La$_{2}$TiNbO$_{3}$N$_{3}$ (Pm, No. 6)
functional: r2SCAN meta-GGA
mass per unit volume: 6.54 g/cm3
E$_{hull}$ (compound itself excluded from the hull): 8 meV/atom
cohesive energy (E$_{coh}$): 6.74 eV atom⁻¹

Mg$_{2}$GaWO(OH)$_{5}$Se$_{2}$ (Pm, No. 6)
functional: r2SCAN+rVV10
mass per unit volume: 5.13 g/cm3
E$_{hull}$ (compound itself excluded from the hull): 54 meV/atom
cohesive energy (E$_{coh}$): 4.49 eV atom⁻¹